First-principles data

At the AM05 level, Ba1 Co1 Ni1 O6 Sr1 (space group F-43m, no. 216) shows a density of states within about 0.2 eV of the Fermi energy of 0.790 states/eV per atom, a spin polarisation near the Fermi level of -73.04 % and a max. atomic spin moment m<sub>s</sub> of 1.809 μ_B.

According to LDA, Ge1 Mg2 Se6 Sn1 (space group R3, no. 146) has a density of states within about 0.2 eV of the Fermi energy of 0.129 states/eV per atom.

At the rev-vdW-DF2+SOC level, CrGe (space group P213) (+0.5% biaxial strain in the (001) plane) shows a density of states within about 0.2 eV of the Fermi energy of 1.000 states/eV per atom, a max. atomic spin moment m<sub>s</sub> of 1.002 μ_B and a highest atom-resolved orbital moment m<sub>L</sub> in absolute value of 0.005 μ_B.

At the LAK level, Ir2Pt (space group Immm) shows a density of states within about 0.2 eV of the Fermi energy of 1.196 states/eV per atom and an average band velocity magnitude at E<sub>F</sub> of 4.628 10⁵ m/s.

At the HSE06 level, Mo4 Nb2 Ru1 (space group R3m, no. 160) shows a density of states within about 0.2 eV of the Fermi energy of 0.471 states/eV per atom.

According to r2SCAN+D3(BJ), scandium disilicide (space group P2<sub>1</sub>/m, no. 11) (on the lattice of TiSi2) has a density of states within about 0.2 eV of the Fermi energy of 0.316 states/eV per atom.

According to PBEsol, In2 Te1 (space group Cmcm, no. 63) (-2% biaxial strain in the (100) plane) has a density of states within about 0.2 eV of the Fermi energy of 0.367 states/eV per atom, a strain-induced change in total energy of 4.006 meV per atom and an average in-plane stress (σ<sub>xx</sub> + σ<sub>yy</sub>)/2 (tensile > 0) of -1.057 GPa.

At the r²SCAN level, SnPb2CGe2 (space group I-4m2) (+1.8% shear strain between [001] and [110]) shows a density of states within about 0.2 eV of the Fermi energy of 0.234 states/eV per atom, a strain-induced change in total energy of 0.971 meV per atom and a τ of 0.652 GPa.

At the LDA level, Si2 Sn1 (space group P4/nmm, no. 129) shows a density of states within about 0.2 eV of the Fermi energy of 0.317 states/eV per atom.

According to PBEsol, Pt2CdGa2 (space group P-3m1) has a density of states within about 0.2 eV of the Fermi energy of 0.356 states/eV per atom.

According to HSE12s+SOC, C3 Ta4 Zr2 (space group P3m1, no. 156) has a density of states within about 0.2 eV of the Fermi energy of 0.584 states/eV per atom.

According to r²SCAN, ordered Nb<sub>0.5</sub>Ta<sub>0.5</sub>Mo<sub>2</sub> (space group Cmmm, no. 65) has a density of states within about 0.2 eV of the Fermi energy of 0.409 states/eV per atom, an isotropically averaged Drude plasma energy of 6.976 eV and a (ρλ)_avg over directions of 9.124 10⁻¹⁶ Ω m².

At the PBEsol+SOC level, In2 S1 Sc2 (space group R-3m, no. 166) shows a density of states within about 0.2 eV of the Fermi energy of 0.646 states/eV per atom.

At the PBEsol level, Co1 Cu2 Ru2 (space group Immm, no. 71) shows a density of states within about 0.2 eV of the Fermi energy of 1.173 states/eV per atom, a spin polarisation near the Fermi level of -11.65 %, a Hill-averaged shear modulus G<sub>H</sub> of 95.76 GPa, a VRH Young's modulus of 252.8 GPa, a max. atomic spin moment m<sub>s</sub> of 0.739 μ_B and a polycrystalline Poisson's ratio ν (Hill average) of 0.320.

At the r2SCAN+D3(BJ)-ATM level, HfGe2 (space group Cmcm) (+1.5% biaxial strain in the (001) plane, other dimensions held) shows a density of states within about 0.2 eV of the Fermi energy of 0.276 states/eV per atom, a strain-induced change in total energy of 6.519 meV per atom and an average in-plane stress (σ<sub>xx</sub> + σ<sub>yy</sub>)/2 (tensile > 0) of 3.825 GPa.

At the rMS-RPBEl level, InGa3P2Sb2 (space group P3m1) (+1.5% biaxial strain in the (0001) plane) shows a density of states within about 0.2 eV of the Fermi energy of 0.038 states/eV per atom.

At the r²SCAN level, Y4CuZn (space group P4/mmm) (on the lattice of Y4AgZn) shows a density of states within about 0.2 eV of the Fermi energy of 1.127 states/eV per atom.

At the HISS+SOC level, C1 Sc1 Y1 (space group P2/m, no. 10) shows a density of states within about 0.2 eV of the Fermi energy of 0.309 states/eV per atom.

According to r²SCAN, Ba1 Cd1 In1 Pd1 (space group R3m, no. 160) has a density of states within about 0.2 eV of the Fermi energy of 0.617 states/eV per atom and an average band velocity magnitude at E<sub>F</sub> of 4.516 10⁵ m/s.

At the MS1 level, Ca1 Cu2 Mg2 (space group I4/mmm, no. 139) shows a density of states within about 0.2 eV of the Fermi energy of 0.446 states/eV per atom.

At the r²SCAN level, VNb6In (space group Pm-3) shows a density of states within about 0.2 eV of the Fermi energy of 0.970 states/eV per atom.

According to LDA, Pt2Ge3SeTe4 (space group Imm2) has a density of states within about 0.2 eV of the Fermi energy of 0.439 states/eV per atom.

At the PBEsol level, CaIn3 (space group Fm-3m) (remark: doubtful) shows a density of states within about 0.2 eV of the Fermi energy of 0.553 states/eV per atom and an average band velocity magnitude at E<sub>F</sub> of 8.983 10⁵ m/s.

According to MS-PBEl, Cu1 F1 P1 Sr1 (space group P4/nmm, no. 129) has a density of states within about 0.2 eV of the Fermi energy of 0.333 states/eV per atom.

According to HISS, C1 Mo1 N1 Nb1 (space group P2<sub>1</sub>/m, no. 11) has a density of states within about 0.2 eV of the Fermi energy of 0.273 states/eV per atom.

At the AM05 level, full-Heusler MnCo<sub>2</sub>Al (+1.2% biaxial strain in the (111) plane) shows a density of states within about 0.2 eV of the Fermi energy of 0.572 states/eV per atom, an average band velocity magnitude at E<sub>F</sub> of 1.558 10⁵ m/s, a spin polarisation near the Fermi level of 76.27 %, a max. atomic spin moment m<sub>s</sub> of 2.630 μ_B, a strain-induced change in total energy of 4.487 meV per atom and an average in-plane stress (σ<sub>xx</sub> + σ<sub>yy</sub>)/2 (tensile > 0) of 5.572 GPa.

At the PBEsol level, Ca2 N1 Ni1 Pt1 (space group P4/mmm, no. 123) shows a density of states within about 0.2 eV of the Fermi energy of 0.409 states/eV per atom, a Hill-averaged shear modulus G<sub>H</sub> of 50.66 GPa, a VRH Young's modulus of 129.2 GPa, an elastic tensor component C<sub>11</sub> of 155.6 GPa, an elastic tensor component C<sub>12</sub> of 37.79 GPa and an elastic tensor component C<sub>13</sub> of 50.71 GPa.

According to r2SCAN+rVV10, CdI2-type vanadium ditelluride (-4.5% biaxial strain in the (0001) plane, other dimensions held) has a density of states within about 0.2 eV of the Fermi energy of 0.633 states/eV per atom, an average band velocity magnitude at E<sub>F</sub> of 2.549 10⁵ m/s, a spin polarisation near the Fermi level of 67.91 % and a max. atomic spin moment m<sub>s</sub> of 1.461 μ_B.

At the OFR2 level, Al1 Ni2 Si2 (space group P-3m1, no. 164) shows a density of states within about 0.2 eV of the Fermi energy of 0.259 states/eV per atom.

At the HSE06 level, Ti4N3 (space group Cmmm) (-0.75% uniaxial strain along [010]) shows a density of states within about 0.2 eV of the Fermi energy of 0.386 states/eV per atom, a strain-induced change in total energy of 0.629 meV per atom and a uniaxial normal stress (compression negative) of -2.316 GPa.

At the vdW-DF3-opt1 level, Cu1 Ga5 Hf1 (space group P4/mmm, no. 123) shows a density of states within about 0.2 eV of the Fermi energy of 0.337 states/eV per atom.

At the HSE06 level, Cu6 Ir1 Ti1 (space group P4/mmm, no. 123) shows a density of states within about 0.2 eV of the Fermi energy of 0.613 states/eV per atom.